Computed values

CuHg3Te4 [P-43m] by DFT-r2SCAN -> formation energy from the elements -0.1 eV/atom
lanthanum actinium chloride (LaAcCl₆) [P-6] by r2SCAN+rVV10 -> formation energy from the elements -2.9 eV/atom
calcium osmium arsenide (CaOs₂As₂) [I4/mmm] by r2SCAN+rVV10 -> formation energy from the elements -0.4 eV/atom
P₂BrCl₇ [P2₁] by r2SCAN+D4 -> formation energy from the elements -0.7 eV/atom
CsPrPt₂ intermetallic [R-3m] by DFT-r2SCAN -> formation energy from the elements -0.5 eV/atom
iron gallium sulfide (FeGaS₃) [P6₃mc] by DFT-r2SCAN -> formation energy from the elements -0.6 eV/atom
barium bromide (BaBr₆) [I4/mcm] by DFT-r2SCAN -> formation energy from the elements -1.1 eV/atom
manganese aluminum hydride (Mn₃AlH) [P4mm] by DFT-r2SCAN -> formation energy from the elements -0.2 eV/atom
calcium magnesium germanide (CaMgGe) [Pnma] by DFT-HSE06 -> formation energy from the elements -0.6 eV/atom
Hf₂Ni₂Sn intermetallic [P4₂/mnm] by DFT-r2SCAN -> formation energy from the elements -0.6 eV/atom
ZnLu₃P₃S [R3m] by r2SCAN+rVV10 -> formation energy from the elements -1.6 eV/atom
mercury tin fluoride (Hg₃SnF₆) [R-3] by DFT-r2SCAN -> formation energy from the elements -1.9 eV/atom
Cs2Se3 [Cmc21] by r2SCAN+rVV10 -> formation energy from the elements -1.0 eV/atom
thallium indium chloride (Tl₃InCl₆) [Fm-3m] by r2SCAN+rVV10 -> formation energy from the elements -1.2 eV/atom
PdPbSn intermetallic [Cmce], no spin by DFT-r2SCAN -> formation energy from the elements -0.3 eV/atom
yttrium nickel tungsten oxide (Y₂NiWO₇) [Imma] by DFT-r2SCAN -> formation energy from the elements -2.8 eV/atom